First-principles data

Cu[B(OH)4]Cl (P4/n) by r2SCAN shifted to the HSE06 gap -> long-wavelength limit of the optical refractive index n_∞ 1.64, optical permittivity ε_opt 2.69, n at 589 nm 1.66, long-wavelength Δn 0.080, Δn(589 nm) 0.094, V_d 42; vs lab value: refractive index = 1.692 (bandylite, at 589 nm, single listed value)
Pb2MgWO6 (Fm-3m) by r2SCAN shifted to the HSE06 gap + SOC -> long-wavelength limit of the optical refractive index n_∞ 2.49, optical permittivity ε_opt 6.22, n at 589 nm 2.62, V_d 15, photon energy hν at the 1 per micron onset of direct absorption 3.62 eV, calculated E_onset − E_g 0.18 eV
P2O3 (diphosphorus trioxide) (P21/c) by r2SCAN+rVV10 shifted to the HSE06 gap -> long-wavelength limit of the optical refractive index n_∞ 1.81, optical permittivity ε_opt 3.29, n at 589 nm 1.85, long-wavelength Δn 0.128, Δn(589 nm) 0.145, V_d 30
BiInO3 (bismuth indate) (C2/c) by r2SCAN shifted to the HSE06 gap -> long-wavelength limit of the optical refractive index n_∞ 2.19, optical permittivity ε_opt 4.78, n at 589 nm 2.26, long-wavelength Δn 0.061, Δn(589 nm) 0.075, V_d 23